Calculated properties

Calculations on N2SeS2O2 (space group #15) with r2SCAN+rVV10 yield a bulk modulus of 14 GPa. Calculations on antifluorite Mg2Ge with r2SCAN+rVV10 yield a mass density of 3.14 g cm⁻³, an E_hull (compound itself excluded from the hull) of -94 meV per atom and a cohesive energy Ec of 2.91 eV/atom. Experiment gives it a density of 3.08 g/cm³ (antifluorite). Calculations on Gd2Mg3Cd (space group P63/mmc) with r2SCAN yield a G of 28 GPa and an E of 71 GPa. With r2SCAN, we obtain for K2MgZnF6 (space group #225) a weighted surface energy of the Wulff shape of 0.61 J/m2, a fraction of the Wulff shape covered by the predominant {hkl} family of 77 %, a degree of flatness of the equilibrium particle shape of 1, an elongation of the Wulff polyhedron of 1 and an E_f of a 5 nm nanoparticle of -3.138 eV/atom. With r2SCAN, we obtain for a (0001)-oriented surface of Mg2Ni3P (space group #166) (NSP calculation) a specific surface energy of 1.42 J/m2. With RPBE, we obtain for the (100) surface of BaPt2Al5 (space group Immm) (slab: large) a RPBE adsorption energy of O of -1.875 eV. Calculations on a (131)-oriented surface of CrB-type NbB with r2SCAN yield a specific surface energy of 3.34 J/m2. Calculations on SrHfP2 (space group #166) with r2SCAN yield a bulk modulus of 83 GPa. Calculations on SrIn2As2 (space group #194) with r2SCANh yield a computed lowest direct bandgap of 0.43 eV, a computed Eg^SOC of 0.41 eV, a mass density of 5.48 g cm⁻³ and an E_hull (compound itself excluded from the hull) of -66 meV per atom. With r2SCANh, we obtain for chalcopyrite CuBS2 an E_f of -0.48 eV/atom. Calculations on CaSb4Te7 (space group #164) with r2SCAN+rVV10 yield a mass density of 5.98 g cm⁻³, an E_hull (compound itself excluded from the hull) of 21 meV per atom and a cohesive energy Ec of 2.98 eV/atom. With r2SCAN+rVV10, we obtain for beta-As2Te3 (space group R-3m) a mass density of 6.24 g cm⁻³ and a cohesive energy Ec of 2.72 eV/atom. In the lab, As2Te3 (C2/m) shows a density of 6 g/cm³ (300 K) and a cohesive energy of 2.64 eV per atom (heats of formation). With HSE06, we obtain for Rb2Pb2Te3 (space group #62) a computed energy band gap of 1.59 eV. Calculations on Ca3Cu12MgSn16O48 (space group #42) (element: Mg) with harmonic phonons (r2SCAN, with PBEsol+U's Born charges) yield a lowest Γ-point optical phonon frequency (r2SCAN, negative if imaginary) of 35 1/cm, a max. phonon frequency at q = 0 (r2SCAN, without NAC) of 719 1/cm, a min. cell-doubling phonon freq. (r2SCAN, imaginary as negative) of 38 1/cm, a r²SCAN minimum phonon frequency (negative if imaginary, otherwise set to 0) of 0 1/cm, a maximum phonon wavenumber at the r2SCAN level of 719 1/cm and a phonon DOS centroid (r2SCAN) of 350 1/cm. Calculations on LiSnTe2 (space group #15) with r2SCAN+rVV10 yield a V/N of 27.3 Å3/atom. Calculations on a (110)-oriented surface of V3Si (space group #86) with r2SCAN yield a specific surface energy of 2.24 J/m2.